Computed values

triclinic GeOS₃Si (P1) was studied in DFT-PBEsol, where its harmonic average of the effective mass of holes over crystal directions equals 1.289 m0 and its ΔH_mix relative to GeSiO₄ (I4̄) and GeSiS₄ (I4̄) equals 47.26 meV/atom. The (010) surface of orthorhombic AsGaIn₂Sb₂ (Imm2) (19.9 Å thick film) was studied in DFT (LDA) (remark: doubtful: the k-points may have missed a band edge, or a crossing of bands), where its electron affinity (EA) equals 4.64 eV. The (100) surface of tetragonal LaO₈Si₂Ta (I4̄m2) (6.9 Å thick film) was studied in HSE06@PBE, where its ionization potential equals 8.42 eV. Neutral Cu in an interstitial position in hexagonal Br₂PRbTi (P6̄m2) (simulation box of 35 atoms) was studied in DFT-r2SCAN, where its electronic density of states near the Fermi level (within about 0.4 eV) equals 0.271 states/eV per atom.